Calculated properties

| Crystal | System | Functional | Remark | Result |
|---|---|---|---|---|
| amorphous SiO₂ surface with OH at an areal density of 4.1 nm⁻² | C atom (in a molecule with no bond to the surface; bonded to O and 2 C) of intact adsorbed acetone, coverage 0.69 per nm² | PBEsol ΔSCF on r2SCAN+rVV10 geometries | not checked against measurements; one small patch, and a learned potential made the glass; the surface is metastable, as it has a lower form; at best metastable, as a reacted form is lower; less sure, as electrons probably drifted into a level that the hole pulls down | core-level C 1s binding-energy shift (relative to C bonded to O and 2 C in gaseous acetone) 0.45 eV |
| bare Ru(0001) slab | C atom (in C2H5; bonded to 3 H and C) of the adsorbed product of the step ZnEt2 → ZnEt* + Et*, coverage 0.99 per nm² | r2SCAN ΔSCF on r2SCAN+rVV10 geometries | not checked against measurements; the product may have lower forms | core-level C 1s binding-energy shift (relative to C bonded to 3 H and C in gaseous ZnEt2, after adding the adsorbate-free surface's work function) -0.89 eV; initial-state part of the C 1s shift (relative to C bonded to 3 H and C in gaseous ZnEt2, after adding the adsorbate-free surface's work function) 1.44 eV; final-state (screening) part of the C 1s shift (relative to C bonded to 3 H and C in gaseous ZnEt2, after adding the adsorbate-free surface's work function) -2.33 eV |